{"compound": "WMo", "space_group": "Imma", "system": "(010) surface, 8.9 Å film", "method": "DFT-PBE", "remark": "doubtful: it includes the strain energy of another functional's geometry", "surface energy σ [J/m²]": 3.05}
{"compound": "WSe₂", "system": "Nb_W in a sheet, 25% Nb", "method": "DFT-PBE", "remark": "doubtful", "net μ_spin per cell [μB]": 0.461, "largest local magnetic moment (spin contribution) [μB]": 0.079}
{"compound": "Al₄P₂AsSb", "space_group": "#8", "system": "(010) face, 4.1 Å film", "method": "DFT-PBEsol", "ionization potential [eV]": 5.70}
{"compound": "ordered W₀.₅Mo₀.₅O₃", "space_group": "#31", "system": "free-standing 2D crystal, 1 layer", "method": "r2SCAN+rVV10", "calculated energy band gap [eV]": 1.42}
{"compound": "TiSb₂", "space_group": "#140", "system": "(101) face, 6.5 Å film", "method": "PET-OMAD-S (machine-learned potential)", "surface energy σ [J/m²]": 1.00}
{"compound": "ThCr2Si2-type SrCo₂P₂", "system": "(101) face, 10.6 Å film", "method": "DFT-PBE", "density of states within about 0.2 eV of the Fermi energy [states/eV per atom]": 0.636}
{"compound": "NaLiPtH₄", "space_group": "#119", "method": "DFT-PBE", "electron effective mass m* [m_0]": 0.55}
{"compound": "ordered ZnSe₀.₅Te₀.₅", "space_group": "#160", "system": "(11-20) face, 6.2 Å film", "method": "DFT-PBEsol", "ionization potential [eV]": 5.40}
{"compound": "Cs₂AgInCl₆ double perovskite", "space_group": "#225", "system": "Ge_In, 1 in 4", "method": "DFT-PBEsol", "lattice constant a [Å]": 10.34, "mean dopant-site bond length (CN = 6) [Å]": 2.493, "per-atom volume change ΔV/V0 [%]": -1.260}
{"compound": "MgTa₂O₆", "space_group": "#136", "system": "(001) face, 13.8 Å film", "method": "DFT-PBE", "ionization potential [eV]": 7.61}
{"compound": "LaTaO₄", "space_group": "#15", "method": "DFT-PBEsol", "E_f [eV/atom]": -3.29}
{"compound": "chalcopyrite ZnSnSb₂", "system": "(110) face, 4.5 Å film", "method": "HSE03", "ionization potential [eV]": 5.09}
{"compound": "ordered Mg₀.₅Zn₀.₅O", "space_group": "#156", "method": "DFT-PBEsol", "V/N [Å3/atom]": 11.9}
{"compound": "WSSe", "space_group": "#156", "system": "Cl_Se (site 1 of 4), 1 in 12", "method": "PBE+D3(BJ)", "lattice constant a [Å]": 3.204, "cell length c [Å]": 24.94, "mean dopant-site bond length (CN = 3) [Å]": 2.511, "per-atom volume change ΔV/V0 [%]": -0.615}
{"compound": "CoAg₂Al₃", "space_group": "#156", "method": "DFT-PBE", "lattice constant a [Å]": 2.887, "cell length c [Å]": 12.83}
{"compound": "ordered AlAs₀.₅Sb₀.₅", "space_group": "#115", "system": "(100) face, 10.6 Å film", "method": "DFT-PBE", "electron affinity (EA) [eV]": 4.39}
{"compound": "Li₂MnCoAs₂", "space_group": "#115", "system": "(001) face, 6.2 Å film", "method": "DFT (LDA)", "remark": "doubtful", "magnetic moment per atom [μB/atom]": 0.18}
{"compound": "WHfO₄", "space_group": "#47", "method": "PET-MAD-S 1.6 (machine-learned potential)", "θD^el [K]": 432.2}
{"compound": "FeBiI", "space_group": "#31", "method": "PET-OMat-S (machine-learned potential)", "V/N [Å3/atom]": 24.6}
{"compound": "InGaSb2", "space_group": "Cm", "system": "(010) surface, 11.4 Å film", "method": "DFT-PBEsol", "work function [eV]": 4.33}
{"compound": "ordered Si₀.₅Ge₀.₅", "space_group": "#187", "method": "DFT-r2SCAN", "V/N [Å3/atom]": 21.3}
{"compound": "monoclinic CoSb₂", "space_group": "#14", "system": "(001) face, 5.8 Å film", "method": "DFT-r2SCAN", "density of states within about 0.2 eV of the Fermi energy [states/eV per atom]": 0.500}
{"compound": "Cd₅ZnS₃Se₃", "space_group": "#156", "system": "V_Se⁰ (site 2 of 3), 48-atom cell", "method": "PBE0", "calculated widest band gap in the vicinity of the Fermi level [eV]": 2.450, "calculated occupied-unoccupied gap [eV]": 2.450}
{"compound": "β-BaZn₂P₂", "method": "DFT-PBEsol", "density of states within about 0.2 eV of the Fermi energy [states/eV per atom]": 0.049}